Compound & Symmetry & Case & Method & Remark & Result \\
\hline
Ba2OHI & C2/m, #12 & (100) face, 6.1 Å film & HISS & doubtful: it includes the strain energy of another functional's geometry & surface energy 0.32 J/m² \\
NiSnSb & R-3m, #166 & substitutional In impurity at the Sn site, 25% In & OFR2 & - & density of states within about 0.4 eV of the Fermi level 0.476 states/eV per atom \\